DFT results

crystal; case; theory; remark; estimated outward translational kinetic energy of emitted GaCl far from the surface, given a recoil of 4.296 eV [eV]; estimated outward translational kinetic energy of emitted GaCl far from the surface, given a recoil of 4.828 eV [eV]
initially bare GaAs(110), then modified (added Cl: 5.9 per nm²); recoil ejection of GaCl from the surface, kick along the outward normal to the group GaCl as a whole, which has 2 Ga-As and 1 Ga-Cl bonds to the surface and whose Ga lies 1.95 Å below the highest atom, 1.35 nm² cell at 0 K; r2SCAN molecular dynamics; not checked against measurements; 0.23; 0.84